## gas-phase ligand exchange Ir(Me-amd)(CO)2 + AlH3 → IrH(CO)2 + AlH2(Me-amd), Me-amd: N,N'-dimethylacetamidinate
transition-state theory with Eckart tunneling on PW6B95-D3(BJ)//ωB97X-D3(BJ) results
remark: not checked against measurements; in ωB97M-V at 300 °C it's limited by collisions, so only an upper bound; one step's saddle wasn't found in DFT; part of the path wasn't followed, so the barrier may be higher; overstated, as the saddle lies below the reactants; the pair may be trapped as a complex
log10 of the rate constant in cm³ molecule⁻¹ s⁻¹ (100 °C, high-pressure limit): -9.4
log10 of the rate constant in cm³ molecule⁻¹ s⁻¹ (200 °C, high-pressure limit): -9.3
log10 of the rate constant in cm³ molecule⁻¹ s⁻¹ (300 °C, high-pressure limit): -9.3
log10 of the rate constant in cm³ molecule⁻¹ s⁻¹ (400 °C, high-pressure limit): -9.3

## gas-phase ligand exchange SnCl2 + Si(CH3)3(N(CH3)2) → Sn(N(CH3)2)Cl + SiCl(CH3)3
transition-state theory with Eckart tunneling on ωB97M-V//ωB97X-D3(BJ) results
remark: not checked against measurements
log10 of the rate constant in cm³ molecule⁻¹ s⁻¹ (100 °C, high-pressure limit): -24.4
log10 of the rate constant in cm³ molecule⁻¹ s⁻¹ (200 °C, high-pressure limit): -22.8
log10 of the rate constant in cm³ molecule⁻¹ s⁻¹ (300 °C, high-pressure limit): -21.7
log10 of the rate constant in cm³ molecule⁻¹ s⁻¹ (400 °C, high-pressure limit): -20.9

## gas-phase addition of Si2H6 to Nb((CH3)3CN)(N(CH3)2)3 to give Nb(SiH3NC(CH3)3)(N(CH3)2)3(SiH3) (with Si2H6 as the second reactant)
transition-state theory with Eckart tunneling on PW6B95-D3(BJ)//ωB97X-D3(BJ) results
remark: not checked against measurements; may be far slower at low pressure
log10 of the rate constant in cm³ molecule⁻¹ s⁻¹ (100 °C, high-pressure limit): -26.6
log10 of the rate constant in cm³ molecule⁻¹ s⁻¹ (200 °C, high-pressure limit): -24.4
log10 of the rate constant in cm³ molecule⁻¹ s⁻¹ (300 °C, high-pressure limit): -22.9
log10 of the rate constant in cm³ molecule⁻¹ s⁻¹ (400 °C, high-pressure limit): -21.8

## reaction CpRh(C2H4)2(g) + PH3(g) → Rh(C2H4)2(PH2)(g) + C5H6(g)
transition-state theory with Eckart tunneling on r2SCAN-D4//ωB97X-D3(BJ) results
remark: the same calculation in ωB97M-V missed its lab check on rates
log10 of the rate constant in cm³ molecule⁻¹ s⁻¹ (100 °C, high-pressure limit): -29.6
log10 of the rate constant in cm³ molecule⁻¹ s⁻¹ (200 °C, high-pressure limit): -26.3
log10 of the rate constant in cm³ molecule⁻¹ s⁻¹ (300 °C, high-pressure limit): -24.1
log10 of the rate constant in cm³ molecule⁻¹ s⁻¹ (400 °C, high-pressure limit): -22.5

## gas-phase conversion of SiHI(CH3)2 to SiHI2CH3 via protonolysis by HI with release of CH4
transition-state theory with Eckart tunneling on r2SCAN-D4//ωB97X-D3(BJ) results
remark: the same calculation in ωB97M-V missed its lab check on rates
log10 of the rate constant in cm³ molecule⁻¹ s⁻¹ (100 °C, high-pressure limit): -33.3
log10 of the rate constant in cm³ molecule⁻¹ s⁻¹ (200 °C, high-pressure limit): -29.1
log10 of the rate constant in cm³ molecule⁻¹ s⁻¹ (300 °C, high-pressure limit): -26.4
log10 of the rate constant in cm³ molecule⁻¹ s⁻¹ (400 °C, high-pressure limit): -24.4

## gas-phase ligand exchange W((CH3)3CN)2(N(CH3)2)2 + SiH2Cl2 → W((CH3)3CN)2(N(CH3)2)Cl + SiH2ClN(CH3)2
transition-state theory with Eckart tunneling on PBE0-D3(BJ)//ωB97X-D3(BJ) results
remark: not checked against measurements; overstated, as the saddle lies below the reactants
log10 of the rate constant in cm³ molecule⁻¹ s⁻¹ (100 °C, high-pressure limit): -18.9
log10 of the rate constant in cm³ molecule⁻¹ s⁻¹ (200 °C, high-pressure limit): -18.6
log10 of the rate constant in cm³ molecule⁻¹ s⁻¹ (300 °C, high-pressure limit): -18.3
log10 of the rate constant in cm³ molecule⁻¹ s⁻¹ (400 °C, high-pressure limit): -18.1

## gas-phase protolysis Pt(CH3)3Cp + HI → Pt(CH3)3I + CpH
transition-state theory with Eckart tunneling on r2SCAN-D4//ωB97X-D3(BJ) results
remark: the same calculation in ωB97M-V missed its lab check on rates
log10 of the rate constant in cm³ molecule⁻¹ s⁻¹ (100 °C, high-pressure limit): -21.0
log10 of the rate constant in cm³ molecule⁻¹ s⁻¹ (200 °C, high-pressure limit): -19.5
log10 of the rate constant in cm³ molecule⁻¹ s⁻¹ (300 °C, high-pressure limit): -18.6
log10 of the rate constant in cm³ molecule⁻¹ s⁻¹ (400 °C, high-pressure limit): -17.9

## gas-phase ligand-exchange reaction TaH2Br3 + SiH4 → TaH3Br2 + SiH3Br
transition-state theory with Eckart tunneling on PW6B95-D3(BJ)//ωB97X-D3(BJ) results
remark: not checked against measurements
log10 of the rate constant in cm³ molecule⁻¹ s⁻¹ (100 °C, high-pressure limit): -24.3
log10 of the rate constant in cm³ molecule⁻¹ s⁻¹ (200 °C, high-pressure limit): -22.0
log10 of the rate constant in cm³ molecule⁻¹ s⁻¹ (300 °C, high-pressure limit): -20.4
log10 of the rate constant in cm³ molecule⁻¹ s⁻¹ (400 °C, high-pressure limit): -19.3

## gas-phase oxidative addition Rh(C2H4)2(acac) + Si2H6 → Rh(C2H4)2(SiH3)2(acac), acac: acetylacetonate
transition-state theory with Eckart tunneling on PW6B95-D3(BJ)//ωB97X-D3(BJ) results
remark: the same calculation in ωB97M-V missed its lab check on rates; may be far slower at low pressure
log10 of the rate constant in cm³ molecule⁻¹ s⁻¹ (100 °C, high-pressure limit): -21.7
log10 of the rate constant in cm³ molecule⁻¹ s⁻¹ (200 °C, high-pressure limit): -20.3
log10 of the rate constant in cm³ molecule⁻¹ s⁻¹ (300 °C, high-pressure limit): -19.3
log10 of the rate constant in cm³ molecule⁻¹ s⁻¹ (400 °C, high-pressure limit): -18.6

## gas-phase conversion of GeHI3 to GeI4 via protonolysis by HI with release of H2
transition-state theory with Eckart tunneling on PW6B95-D3(BJ)//ωB97X-D3(BJ) results
remark: the same calculation in ωB97M-V missed its lab check on rates
log10 of the rate constant in cm³ molecule⁻¹ s⁻¹ (100 °C, high-pressure limit): -35.8
log10 of the rate constant in cm³ molecule⁻¹ s⁻¹ (200 °C, high-pressure limit): -31.1
log10 of the rate constant in cm³ molecule⁻¹ s⁻¹ (300 °C, high-pressure limit): -28.0
log10 of the rate constant in cm³ molecule⁻¹ s⁻¹ (400 °C, high-pressure limit): -25.8

## the gas-phase ligand exchange Cu(dmap)2 + SiH(CH3)3 → CuH(dmap) + Si(CH3)3(OCH(CH2N(CH3)2)(CH3)), dmap: 1-dimethylamino-2-propoxide
transition-state theory with Eckart tunneling on PBE0-D3(BJ)//ωB97X-D3(BJ) results
remark: not checked against measurements
log10 of the rate constant in cm³ molecule⁻¹ s⁻¹ (100 °C, high-pressure limit): -22.0
log10 of the rate constant in cm³ molecule⁻¹ s⁻¹ (200 °C, high-pressure limit): -20.7
log10 of the rate constant in cm³ molecule⁻¹ s⁻¹ (300 °C, high-pressure limit): -19.9
log10 of the rate constant in cm³ molecule⁻¹ s⁻¹ (400 °C, high-pressure limit): -19.3

## MeCpPtMe3 + PH3 gas-phase protolysis to Pt(CH3)3(PH2) + MeCpH, MeCpH: 1-methylcyclopentadiene
transition-state theory with Eckart tunneling on r2SCAN-D4//ωB97X-D3(BJ) results
remark: the same calculation in ωB97M-V missed its lab check on rates
log10 of the rate constant in cm³ molecule⁻¹ s⁻¹ (100 °C, high-pressure limit): -22.5
log10 of the rate constant in cm³ molecule⁻¹ s⁻¹ (200 °C, high-pressure limit): -20.3
log10 of the rate constant in cm³ molecule⁻¹ s⁻¹ (300 °C, high-pressure limit): -19.1
log10 of the rate constant in cm³ molecule⁻¹ s⁻¹ (400 °C, high-pressure limit): -18.2

## the gas-phase protolysis MoF5 + (CH3)3CNH2 → Mo((CH3)3CNH)F4 + HF
transition-state theory with Eckart tunneling on PW6B95-D3(BJ)//ωB97X-D3(BJ) results
remark: the same calculation in ωB97M-V missed its lab check on rates; overstated, as the saddle lies below the reactants
log10 of the rate constant in cm³ molecule⁻¹ s⁻¹ (100 °C, high-pressure limit): -14.1
log10 of the rate constant in cm³ molecule⁻¹ s⁻¹ (200 °C, high-pressure limit): -14.4
log10 of the rate constant in cm³ molecule⁻¹ s⁻¹ (300 °C, high-pressure limit): -14.6
log10 of the rate constant in cm³ molecule⁻¹ s⁻¹ (400 °C, high-pressure limit): -14.7

## gas-phase abstraction Cu(P(CH3)3)(acac) + O → Cu(CH3C(O)CHC(CH2)O)(P(CH3)3) + OH, acac: acetylacetonate
transition-state theory with Eckart tunneling on PW6B95-D3(BJ)//ωB97X-D3(BJ) results
remark: not checked against measurements; overstated, as the saddle lies below the reactants; the pair may be trapped as a complex
log10 of the rate constant in cm³ molecule⁻¹ s⁻¹ (100 °C, high-pressure limit): -9.2
log10 of the rate constant in cm³ molecule⁻¹ s⁻¹ (200 °C, high-pressure limit): -9.2
log10 of the rate constant in cm³ molecule⁻¹ s⁻¹ (300 °C, high-pressure limit): -9.5
log10 of the rate constant in cm³ molecule⁻¹ s⁻¹ (400 °C, high-pressure limit): -9.8

## the gas-phase protolysis W(OH)3Cl2 + H2O → W(OH)4Cl + HCl
transition-state theory with Eckart tunneling on PW6B95-D3(BJ)//ωB97X-D3(BJ) results
remark: the same calculation in ωB97M-V missed its lab check on rates; a structure keeps a stray imaginary mode; strong spin-orbit coupling is left out
log10 of the rate constant in cm³ molecule⁻¹ s⁻¹ (100 °C, high-pressure limit): -16.3
log10 of the rate constant in cm³ molecule⁻¹ s⁻¹ (200 °C, high-pressure limit): -15.7
log10 of the rate constant in cm³ molecule⁻¹ s⁻¹ (300 °C, high-pressure limit): -15.3
log10 of the rate constant in cm³ molecule⁻¹ s⁻¹ (400 °C, high-pressure limit): -15.0

## the gas-phase protolysis SiH(CH3)3 + HBr → SiBr(CH3)3 + H2
transition-state theory with Eckart tunneling on PBE0-D3(BJ)//ωB97X-D3(BJ) results
remark: the same calculation in ωB97M-V missed its lab check on rates
log10 of the rate constant in cm³ molecule⁻¹ s⁻¹ (100 °C, high-pressure limit): -27.9
log10 of the rate constant in cm³ molecule⁻¹ s⁻¹ (200 °C, high-pressure limit): -24.7
log10 of the rate constant in cm³ molecule⁻¹ s⁻¹ (300 °C, high-pressure limit): -22.6
log10 of the rate constant in cm³ molecule⁻¹ s⁻¹ (400 °C, high-pressure limit): -21.1

## gas-phase ligand-exchange reaction Sn(C2H5)Cl3 + Zn(C2H5)2 → Sn(C2H5)2Cl2 + Zn(C2H5)Cl
transition-state theory with Eckart tunneling on ωB97M-V//ωB97X-D3(BJ) results
remark: not checked against measurements
log10 of the rate constant in cm³ molecule⁻¹ s⁻¹ (100 °C, high-pressure limit): -19.9
log10 of the rate constant in cm³ molecule⁻¹ s⁻¹ (200 °C, high-pressure limit): -19.2
log10 of the rate constant in cm³ molecule⁻¹ s⁻¹ (300 °C, high-pressure limit): -18.7
log10 of the rate constant in cm³ molecule⁻¹ s⁻¹ (400 °C, high-pressure limit): -18.3

## gas-phase conversion of MoCl3F2 to MoCl2F3 via protonolysis by HF with release of HCl
transition-state theory with Eckart tunneling on CCSD(T)//ωB97X-D3(BJ) results
remark: the same calculation in ωB97M-V missed its lab check on rates; overstated, as the saddle lies below the reactants; its basis overbinds saddles with such heavy atoms, so the barrier is probably too low
log10 of the rate constant in cm³ molecule⁻¹ s⁻¹ (100 °C, high-pressure limit): -13.6
log10 of the rate constant in cm³ molecule⁻¹ s⁻¹ (200 °C, high-pressure limit): -13.5
log10 of the rate constant in cm³ molecule⁻¹ s⁻¹ (300 °C, high-pressure limit): -13.5
log10 of the rate constant in cm³ molecule⁻¹ s⁻¹ (400 °C, high-pressure limit): -13.4

## gas-phase protolysis Ti(CH3)2Cp2 + N2H4 → Ti(NH2NH)(CH3)2Cp + CpH
transition-state theory with Eckart tunneling on r2SCAN-D4//ωB97X-D3(BJ) results
remark: the same calculation in ωB97M-V missed its lab check on rates
log10 of the rate constant in cm³ molecule⁻¹ s⁻¹ (100 °C, high-pressure limit): -21.7
log10 of the rate constant in cm³ molecule⁻¹ s⁻¹ (200 °C, high-pressure limit): -20.2
log10 of the rate constant in cm³ molecule⁻¹ s⁻¹ (300 °C, high-pressure limit): -19.1
log10 of the rate constant in cm³ molecule⁻¹ s⁻¹ (400 °C, high-pressure limit): -18.3

## the gas-phase protolysis ZrCl4 + HN(CH3)2 → Zr(N(CH3)2)Cl3 + HCl
transition-state theory with Eckart tunneling on PW6B95-D3(BJ)//ωB97X-D3(BJ) results
remark: the same calculation in ωB97M-V missed its lab check on rates
log10 of the rate constant in cm³ molecule⁻¹ s⁻¹ (100 °C, high-pressure limit): -21.9
log10 of the rate constant in cm³ molecule⁻¹ s⁻¹ (200 °C, high-pressure limit): -20.1
log10 of the rate constant in cm³ molecule⁻¹ s⁻¹ (300 °C, high-pressure limit): -19.0
log10 of the rate constant in cm³ molecule⁻¹ s⁻¹ (400 °C, high-pressure limit): -18.1

## addition reaction OsO4 + CH3OH → OsO3(CH3O)(OH) in the gas phase
transition-state theory with Eckart tunneling on PW6B95-D3(BJ)//ωB97X-D3(BJ) results
remark: not checked against measurements; may be far slower at low pressure
log10 of the rate constant in cm³ molecule⁻¹ s⁻¹ (100 °C, high-pressure limit): -27.5
log10 of the rate constant in cm³ molecule⁻¹ s⁻¹ (200 °C, high-pressure limit): -24.6
log10 of the rate constant in cm³ molecule⁻¹ s⁻¹ (300 °C, high-pressure limit): -22.7
log10 of the rate constant in cm³ molecule⁻¹ s⁻¹ (400 °C, high-pressure limit): -21.3

## vapor-phase protolysis SnCl2 + CH3C(O)OH -> Sn(CH3C(O)O)Cl + HCl
transition-state theory with Eckart tunneling on PW6B95-D3(BJ)//ωB97X-D3(BJ) results
remark: the same calculation in ωB97M-V missed its lab check on rates
log10 of the rate constant in cm³ molecule⁻¹ s⁻¹ (100 °C, high-pressure limit): -15.2
log10 of the rate constant in cm³ molecule⁻¹ s⁻¹ (200 °C, high-pressure limit): -15.1
log10 of the rate constant in cm³ molecule⁻¹ s⁻¹ (300 °C, high-pressure limit): -14.9
log10 of the rate constant in cm³ molecule⁻¹ s⁻¹ (400 °C, high-pressure limit): -14.8

## gas-phase conversion of TiCl2F2 to TiClF3 via protonolysis by HF with release of HCl
transition-state theory with Eckart tunneling on r2SCAN-D4//ωB97X-D3(BJ) results
remark: the same calculation in ωB97M-V missed its lab check on rates
log10 of the rate constant in cm³ molecule⁻¹ s⁻¹ (100 °C, high-pressure limit): -14.5
log10 of the rate constant in cm³ molecule⁻¹ s⁻¹ (200 °C, high-pressure limit): -14.2
log10 of the rate constant in cm³ molecule⁻¹ s⁻¹ (300 °C, high-pressure limit): -14.0
log10 of the rate constant in cm³ molecule⁻¹ s⁻¹ (400 °C, high-pressure limit): -13.8

## gas-phase oxidative addition WCp2 + HCl → WHCp2Cl
transition-state theory with Eckart tunneling on PW6B95-D3(BJ)//ωB97X-D3(BJ) results
remark: the same calculation in ωB97M-V missed its lab check on rates; needs a change of spin, so may be far slower; overstated, as the saddle lies below the reactants; may be far slower at low pressure; strong spin-orbit coupling is left out
log10 of the rate constant in cm³ molecule⁻¹ s⁻¹ (100 °C, triplet path, high-pressure limit): -10.5
log10 of the rate constant in cm³ molecule⁻¹ s⁻¹ (200 °C, triplet path, high-pressure limit): -11.0
log10 of the rate constant in cm³ molecule⁻¹ s⁻¹ (300 °C, triplet path, high-pressure limit): -11.2
log10 of the rate constant in cm³ molecule⁻¹ s⁻¹ (400 °C, triplet path, high-pressure limit): -11.4

## gas-phase conversion of GeCl2(OH)2 to GeCl(OH)3 via protonolysis by H2O with release of HCl
transition-state theory with Eckart tunneling on ωB97M-V//ωB97X-D3(BJ) results
remark: this method missed its lab check on rates; part of the path wasn't followed, so the barrier may be higher
log10 of the rate constant in cm³ molecule⁻¹ s⁻¹ (100 °C, high-pressure limit): -21.7
log10 of the rate constant in cm³ molecule⁻¹ s⁻¹ (200 °C, high-pressure limit): -20.2
log10 of the rate constant in cm³ molecule⁻¹ s⁻¹ (300 °C, high-pressure limit): -19.2
log10 of the rate constant in cm³ molecule⁻¹ s⁻¹ (400 °C, high-pressure limit): -18.5

## gas-phase ligand-exchange reaction NbH2Cl3 + SiH4 → NbH3Cl2 + SiH3Cl
transition-state theory with Eckart tunneling on PBE0-D3(BJ)//ωB97X-D3(BJ) results
remark: not checked against measurements; a lower saddle may exist
log10 of the rate constant in cm³ molecule⁻¹ s⁻¹ (100 °C, high-pressure limit): -23.8
log10 of the rate constant in cm³ molecule⁻¹ s⁻¹ (200 °C, high-pressure limit): -21.7
log10 of the rate constant in cm³ molecule⁻¹ s⁻¹ (300 °C, high-pressure limit): -20.3
log10 of the rate constant in cm³ molecule⁻¹ s⁻¹ (400 °C, high-pressure limit): -19.3

## gas-phase oxidative insertion of Rh(Me-amd)(CO)2 into HI to form RhH(Me-amd)I(CO)2, Me-amd: N,N'-dimethylacetamidinate
transition-state theory with Eckart tunneling on ωB97M-V//ωB97X-D3(BJ) results
remark: this method missed its lab check on rates; may be far slower at low pressure
log10 of the rate constant in cm³ molecule⁻¹ s⁻¹ (100 °C, high-pressure limit): -16.6
log10 of the rate constant in cm³ molecule⁻¹ s⁻¹ (200 °C, high-pressure limit): -16.0
log10 of the rate constant in cm³ molecule⁻¹ s⁻¹ (300 °C, high-pressure limit): -15.7
log10 of the rate constant in cm³ molecule⁻¹ s⁻¹ (400 °C, high-pressure limit): -15.4

## gas-phase conversion of SiCl(CH3)3 to SiBrCl(CH3)2 via protonolysis by HBr with release of CH4
transition-state theory with Eckart tunneling on PBE0-D3(BJ)//ωB97X-D3(BJ) results
remark: the same calculation in ωB97M-V missed its lab check on rates
log10 of the rate constant in cm³ molecule⁻¹ s⁻¹ (100 °C, high-pressure limit): -31.9
log10 of the rate constant in cm³ molecule⁻¹ s⁻¹ (200 °C, high-pressure limit): -28.0
log10 of the rate constant in cm³ molecule⁻¹ s⁻¹ (300 °C, high-pressure limit): -25.4
log10 of the rate constant in cm³ molecule⁻¹ s⁻¹ (400 °C, high-pressure limit): -23.6

## gas-phase silylation Sc(acac)3 + SiH4 → Sc(SiH3)(acac)2 + Hacac, Hacac: acetylacetone (enol), acac: acetylacetonate
transition-state theory with Eckart tunneling on ωB97M-V//ωB97X-D3(BJ) results
remark: not checked against measurements
log10 of the rate constant in cm³ molecule⁻¹ s⁻¹ (100 °C, high-pressure limit): -43.5
log10 of the rate constant in cm³ molecule⁻¹ s⁻¹ (200 °C, high-pressure limit): -37.2
log10 of the rate constant in cm³ molecule⁻¹ s⁻¹ (300 °C, high-pressure limit): -33.1
log10 of the rate constant in cm³ molecule⁻¹ s⁻¹ (400 °C, high-pressure limit): -30.1

## the gas-phase reaction MoCp2 + Si(OH)(NH2)3 → MoH(OSi(NH2)3)Cp2, second reactant: a molecular model of a silanol on nitride; surface modeled: silicon nitride
transition-state theory with Eckart tunneling on ωB97M-V//ωB97X-D3(BJ) results
remark: not checked against measurements; needs a change of spin, so may be far slower; another path, which needs no crossing of spins, may set the rate
log10 of the rate constant in cm³ molecule⁻¹ s⁻¹ (100 °C, singlet path, high-pressure limit): -22.3
log10 of the rate constant in cm³ molecule⁻¹ s⁻¹ (200 °C, singlet path, high-pressure limit): -21.2
log10 of the rate constant in cm³ molecule⁻¹ s⁻¹ (300 °C, singlet path, high-pressure limit): -20.4
log10 of the rate constant in cm³ molecule⁻¹ s⁻¹ (400 °C, singlet path, high-pressure limit): -19.8

## gas-phase reaction between SiCl(CH3)3 and atomic Cl yielding SiCl(CH2)(CH3)2 and HCl by abstraction
transition-state theory with Eckart tunneling on r2SCAN-D4//ωB97X-D3(BJ) results
log10 of the rate constant in cm³ molecule⁻¹ s⁻¹ (100 °C, high-pressure limit): -9.4
log10 of the rate constant in cm³ molecule⁻¹ s⁻¹ (200 °C, high-pressure limit): -9.3
log10 of the rate constant in cm³ molecule⁻¹ s⁻¹ (300 °C, high-pressure limit): -9.3
log10 of the rate constant in cm³ molecule⁻¹ s⁻¹ (400 °C, high-pressure limit): -9.3

## gas-phase conversion of Al(C2H5)2(OH) to Al(C2H5)(OH)2 via protonolysis by H2O with release of C2H6
transition-state theory with Eckart tunneling on ωB97M-V//ωB97X-D3(BJ) results
remark: this method missed its lab check on rates; overstated, as the saddle lies below the reactants
log10 of the rate constant in cm³ molecule⁻¹ s⁻¹ (100 °C, high-pressure limit): -12.8
log10 of the rate constant in cm³ molecule⁻¹ s⁻¹ (200 °C, high-pressure limit): -13.0
log10 of the rate constant in cm³ molecule⁻¹ s⁻¹ (300 °C, high-pressure limit): -13.1
log10 of the rate constant in cm³ molecule⁻¹ s⁻¹ (400 °C, high-pressure limit): -13.1